Computed values

| Compound | Space group | Case | Functional | Remark | Quadrupole coupling eQVzz/h of ⁶⁷Zn [MHz] | Field-gradient asymmetry η | Net spin on the atom (in its Voronoi cell) [electrons] | Net s spin on the atom (in its PAW sphere) [electrons] | Net p spin on the atom (in its PAW sphere) [electrons] | Net d spin on the atom (in its PAW sphere) [electrons] |
|---|---|---|---|---|---|---|---|---|---|---|
| wurtzite OZn | P6_3mc | S–vacancy defect pair (S_O–v_O), charge +1, spin 1/2, about Cs symmetry, nucleus: Zn with 3 O at 1.91 to 1.94 Å, 3.51 Å from the atom with the most spin | HSE06 | this charge is never the stable one | 52.9 | 0.23 | 0.075 | 0.003 | 0.009 | 0.005 |